First-principles data

monoclinic ordered Cd0.375Hg0.625Te (space group Cm), phosphorus substituting for tellurium (PTe) (site 6 of 8), sublattice concentration 1/16 by GAM (remark: doubtful: it includes the strain energy of another functional's geometry) => ΔE_sub 1.54 eV
orthorhombic HfRh3Zr2 (space group Immm) by PBEsol => bulk modulus B 183 GPa
monoclinic GeMgO3 (space group Cm) by PBEsol => G_H 57.36 GPa, Young's modulus (Voigt–Reuss–Hill average) 149.2 GPa, highest phonon frequency at q = 0 for the cell used in the calculation 778.6 cm^-1, ν_VRH 0.300, longitudinal sound velocity v_l (polycrystalline) 6.721 km/s, v_t (polycrystal) 3.591 km/s [measured: GeMgO3 (ilmenite structure, R-3): longitudinal speed of sound = 7.97 km/s (polycrystal), transverse speed of sound = 4.21 km/s (polycrystal)]
monoclinic Cu2HfSe3 (space group P21/m) by r2SCAN => E_f -0.84 eV/atom
Y2ScGa6 (space group P6/mmm) by LDA => calculated E_g 0.00 eV
monoclinic Ag2HgSe3SiTe(010) slab (space group Cm), 8.3-Å-thick slab by r2SCAN => electron affinity (EA) 4.18 eV
rhombohedral Bi2PSn4 (space group R-3m) by HSE06 (remark: doubtful: it includes the strain energy of another functional's geometry) => E_f 0.11 eV/atom
AlGaN2 (space group P3m1), neutral Ga vacancy (site 2 of 2), 32-atom cell by PBEsol (remark: doubtful: the moment doesn't fit the electron count, so bands are partly filled on this k-mesh) => total spin moment m_s of the cell 1.439 μB, maximum local spin moment 0.346 μB
TiGa2Al3 (space group P-4m2) by PBEsol => DOS within ~0.4 eV of E_F 0.458 states/eV per atom
trigonal MgS3Sr2 (space group P-3m1) by HSE06 => length of lattice vector a 4.072 angstrom, lattice constant c 9.985 angstrom, ρ 3.425 g/cm3, average nearest-neighbor distance 2.845 angstrom, min. internuclear distance 2.728 angstrom
tetragonal ordered AlP0.2Sb0.8 (space group I-4), neutral antimony vacancy (VSb), 40 atoms per supercell, pure elements as reference by vdW-DF-cx (remark: doubtful: it includes the strain energy of another functional's geometry) => formation energy 3.13 eV
rhombohedral AlBa2Pd6Sb(11-20) slab (space group R-3m), 6.8-Å-thick slab by optB88-vdW (remark: doubtful: the cells may differ in a second way, such as a distortion that only some of them made, so their differences needn't come from the stated change) => DOS within ~0.2 eV of E_F 0.464 states/eV per atom
tetragonal Ir2NiSc3(101) slab (space group P4/mmm), 6.0-Å-thick slab by PBEsol => E_vac − E_F 3.57 eV
Cs2Ag2CrTe4 (space group C2/m) by HSE12s => DOS within ~0.4 eV of E_F 0.334 states/eV per atom, spin polarization near the Fermi level 18.99 %, maximum local spin moment 3.647 μB
orthorhombic CdRb2Sn (space group Cmcm), neutral native rubidium interstitial (Rb(i)), supercell of 32 atoms by r2SCAN (remark: doubtful: the moment doesn't fit the electron count, so bands are partly filled on this k-mesh) => total spin moment m_s of the cell 0.748 μB, maximum local spin moment 0.019 μB
monoclinic ordered Sn0.1875Ge0.8125 (space group Cm), neutral germanium vacancy (VGe) (site 4 of 13), 48-atom host supercell, Ge-rich regime by r2SCAN => formation energy -0.27 eV
monoclinic Cd3SSe4Zn2 (space group Cm), neutral zinc antisite on the cadmium site (ZnCd) (next to 4 Se), 30 atoms per supercell, pure elements as reference by r2SCAN+D3(BJ)-ATM (remark: doubtful: it includes the strain energy of another functional's geometry) => formation energy -0.21 eV
trigonal Cl6GeKV(11-20) slab (space group P312), 9.8-Å-thick slab by r2SCAN+rVV10 => electron affinity (EA) 5.65 eV
triclinic CdHgS3SeZn2 (space group P1) by HSE06 => calculated E_g 1.82 eV
Sr2CaO3 (space group P-3m1), (10-10) surface, 12.3 Å film by HLE16 => ionization potential (IP) 3.67 eV
monoclinic Cr3Cs2RbSe6 (space group Cm) by HSE06 => V/N 25.9 Å³/atom
La6CN2 (space group P-1), (110) surface, 12.4 Å film by r2SCAN (remark: doubtful: it includes the strain energy of another functional's geometry) => surface energy 0.78 J/m^2
monoclinic Ba3HgP4Zn (space group Cm) by HSE06 (remark: doubtful: it includes the strain energy of another functional's geometry) => mixing energy relative to Ba3Zn2P4 and Ba3Hg2P4 in the C2/m structure 8.225 meV per atom
cubic AsBa2(110) slab (space group Fm-3m), 8.2-Å-thick slab by vdW-DF2 => DOS within ~0.2 eV of E_F 1.029 states/eV per atom
orthorhombic Cu2S3Si(010) slab (space group Fdd2), 16.5-Å-thick slab by LDA (remark: doubtful: it includes the strain energy of another functional's geometry) => surface energy 0.64 J/m^2
Ca2I6Mn, neutral manganese vacancy (VMn) in a sheet, supercell of 36 atoms by LDA (remark: doubtful: the moment doesn't fit the electron count, so bands are partly filled on this k-mesh) => total spin moment m_s of the cell 14.19 μB, maximum local spin moment 4.087 μB
trigonal Cd3Mg3S4Te2 (space group P3m1), arsenic substituting for tellurium (AsTe) (next to 3 Cd and 1 Mg), sublattice concentration 1/8 by B3LYP => calculated E_gap (HOMO-LUMO) 0.000 eV
rhombohedral Al2CoFe4 (space group R-3m) by vdW-DF2 => E_f -0.27 eV/atom
triclinic HgO3V (space group P-1), sheet, 2-layer stack by EV93 => ionization potential (IP) 7.08 eV
K4H3F (space group I4/mmm), neutral F vacancy, 32-atom cell by r2SCAN => total spin moment m_s of the cell 1 μB, maximum local spin moment 0.017 μB
orthorhombic CaCl3In (space group Cmcm), lead substituting for indium (PbIn), sublattice concentration 1/6 by rVV10 => calculated maximum gap around the Fermi energy 2.193 eV, calculated E_gap (HOMO-LUMO) 0.385 eV
ZrPtPd2 (space group Cmcm) by EAM (force field) => V/N 17.3 Å³/atom